CsCrI3 (P63/mmc): theory against experiment

Lattice constant c: calculated: PBEsol 6.703 Å | lab: 6.917 Å (α, single crystal, X-ray diffraction)
Lattice constant a: calculated: PBEsol 7.975 Å | lab: 8.107 Å (α, single crystal, X-ray diffraction)